Formula, Symmetry, System, Theory, Remark, Result
clean (110) facet of W, -, "reaction HfCp(NMe2)3 → Hf(C5H5)(NMe2)2* + NMe2* (HfCp(NMe2)3 = (cyclopentadienyl)tris(dimethylamido)hafnium) at a full inhibitor layer of octylphosphonic acid (bound by OctPO3H2 → PC8H18O3* + ½ H2; 5.4 per nm²), less one molecule per cell,, 1.48 nm² supercell", optB88-vdW//r2SCAN+rVV10, "not checked against measurements; a surface atom is drawn up, over an unknown barrier; from a constrained structure, not a true saddle; the inhibitors move aside, over an unknown barrier; the reference layer relaxed to a lower form", "ΔE‡ relative to the separated reactants 8.31 eV; surface reaction barrier starting from the adsorbed state 9.22 eV; inhibitor-induced shift in transition-state energy (inhibited minus uninhibited surface, each at its best site) 10.55 eV"
bixbyite In2O3, Ia-3, "F on O's site next to interstitial F, charge +1, spin 1/2, about C1 symmetry, nucleus: F with 3 In at 2.16 to 2.31 Å, 1 O at 2.39 Å and 1 F at 2.41 Å, part of the defect, 2.39 Å from the atom with the most spin", DD-PBE0 on HSE06 geometries, -, ¹⁹F isotropic hfc constant 25.7 MHz; ¹⁹F dipolar hyperfine coupling T (A∥ = A_iso + 2T) 67.3 MHz; Voronoi spin population of the atom 0.031 electrons
"methylated a-SiO2 representing SiOCH, with surface densities of 2.8 nm⁻² for Si-CH3 and 1.4 nm⁻² for OH", -, "tetraisopropoxohafnium adsorbed, 1.45 nm² supercell", transition-state theory on rev-vdW-DF2//r2SCAN+rVV10, not checked against measurements; one patch of a glass that a learned potential made; the slab may have a lower form, "Arrhenius desorption activation energy of the intact molecule at 250 °C 1.06 eV; 150 °C rate constant for desorption as the intact molecule, as log10(k/s⁻¹) 9.4; 250 °C rate constant for desorption as the intact molecule, as log10(k/s⁻¹) 11.8"
a-InGaZnO4 at a low density of 4.75 g/cm³, -, "In atom (bonded to 4 O at 2.01 to 2.10 Å), pristine, quenched model 2", LAK on r2SCAN geometries, "such values missed their lab check, which had only other elements; a learned potential made the glass", C_Q(¹¹⁵In) -112 MHz